Simulation summary

compound  symmetry  theory  result
Cu2GaPt  P4/mmm  r2SCAN meta-GGA  field gradient Vzz (Pt) -12.4 ×10²¹ V/m²; field gradient's asymmetry (Pt) 0.00
PtZnZr2  P4/mmm  r2SCAN meta-GGA  field gradient Vzz (Pt) -19.4 ×10²¹ V/m²; field gradient's asymmetry (Pt) 0.00
Ni3Pt  Pmmm  r2SCAN meta-GGA  field gradient Vzz (Pt) -9.55 ×10²¹ V/m²; field gradient's asymmetry (Pt) 0.86
Ce2GaPt  Amm2  r2SCAN meta-GGA  field gradient Vzz (Pt) 27.5 ×10²¹ V/m²; field gradient's asymmetry (Pt) 0.26; field gradient's asymmetry (Ga) 0.09
Ag2HgO4Si  Fmm2  r2SCAN meta-GGA  field gradient Vzz (Hg) -31.4 ×10²¹ V/m²; field gradient's asymmetry (Hg) 0.69; quadrupole coupling size (Hg) 294 MHz; highest NQR line (Hg) 158 MHz
CoNi9Pt2  P4/mmm  r2SCAN meta-GGA  field gradient Vzz (Pt) 0.19 ×10²¹ V/m²; field gradient's asymmetry (Pt) 0.00
BiPtSr  I4_1md  r²SCAN+rVV10  field gradient Vzz (Pt) 24.9 ×10²¹ V/m²; field gradient's asymmetry (Pt) 0.00
Ir2Ta3Ti3  R32  r2SCAN meta-GGA  field gradient Vzz (Ir) -0.86 ×10²¹ V/m²; field gradient's asymmetry (Ir) 0.00; quadrupole coupling size (Ir) 17.0 MHz; highest NQR line (Ir) 8.48 MHz
Co2RhIr3  R-3m  r2SCAN meta-GGA  field gradient Vzz (Ir) -1.99 ×10²¹ V/m²; field gradient's asymmetry (Ir) 0.53; quadrupole coupling size (Ir) 39.2 MHz; highest NQR line (Ir) 20.5 MHz
AuInS4Zn2  I-42m  r2SCAN meta-GGA  field gradient Vzz (Au) -2.67 ×10²¹ V/m²; field gradient's asymmetry (Au) 0.00
AuRuTa  I4mm  r2SCAN meta-GGA  field gradient Vzz (Au) -20.9 ×10²¹ V/m²; field gradient's asymmetry (Au) 0.00; quadrupole coupling size (Au) 277 MHz; highest NQR line (Au) 138 MHz
La3Ni6PtRh2  R-3m  r2SCAN meta-GGA  field gradient Vzz (Pt) -39.4 ×10²¹ V/m²; field gradient's asymmetry (Pt) 0.00
IrNiPtTa  I-4m2  r2SCAN meta-GGA  field gradient Vzz (Pt) 10.4 ×10²¹ V/m²; field gradient's asymmetry (Pt) 0.00
AsCaFe2N  Cmcm  r2SCAN meta-GGA  field gradient Vzz (As) -2.40 ×10²¹ V/m²; field gradient's asymmetry (N) 0.01
Ge2IrLaNi  I-4m2  r2SCAN meta-GGA  field gradient Vzz (Ir) -13.7 ×10²¹ V/m²; field gradient's asymmetry (Ir) 0.00; quadrupole coupling size (Ir) 270 MHz; highest NQR line (Ir) 135 MHz
F4Hg2Pd  Immm  r²SCAN+rVV10  field gradient Vzz (Hg) -29.5 ×10²¹ V/m²; field gradient's asymmetry (Hg) 0.10; quadrupole coupling size (Hg) 276 MHz; highest NQR line (Hg) 138 MHz